Computed values

1. S1 Se1 Sn1 (space group P3m1, trigonal), 2D sheet, 3-layer-thick film: HSE06@PBE (remark: doubtful) electron affinity 5.0 eV
2. 1T-SnSe2, 2D sheet, 1-layer-thick film: PBE+D3(BJ) electron affinity 5.2 eV; vs experiment: SnSe2 (P-3m1): electron affinity 5.18 eV (n-type)
3. Cs2GeCl6, (111) film, about 11 Å thick, with Ag for the outermost Cs: LDA electron affinity 6.0 eV
4. Se1 Zn1, (11-20)-cut slab, thickness ≈ 8 Å: PBE electron affinity 3.8 eV
5. Se1 Te1 W1 (space group P6_3mc, hexagonal), 2D sheet, 1-layer-thick film: PBE (remark: doubtful) electron affinity 3.1 eV
6. In3AsSb2 (space group P3m1), (11-20) surface, 4.5 Å film: LDA electron affinity 3.8 eV
7. GaAlAs2 (space group Pmn21), (100) surface, 6.0 Å film: SCAN electron affinity 4.9 eV
8. rutile SnO2 (space group P4_2/mnm, tetragonal), (001) surface, 4.8 Å thick film: PBE0@PBE electron affinity 5.2 eV; vs experiment: SnO2 (P42/mnm): electron affinity 4.8 eV
9. strontianite (SrCO3) (space group Pnma, orthorhombic), (001) surface, 17.0 Å thick film: PBE (remark: doubtful) electron affinity 1.0 eV
10. tetragonal ZrO2, (100) surface, 7.2 Å thick film: LDA electron affinity 2.8 eV; vs experiment: ZrO2 (phase not stated): electron affinity 2.07 eV
11. MgGeN2 (space group P3m1), (11-20) surface, 8.0 Å film: PBE+D3 electron affinity 4.0 eV
12. Nb2 O5 (space group Pmmn, orthorhombic), (010) surface, 6.4 Å thick film: BLYP electron affinity 3.7 eV; vs experiment: Nb2 O5 (phase not stated): electron affinity 4.25 eV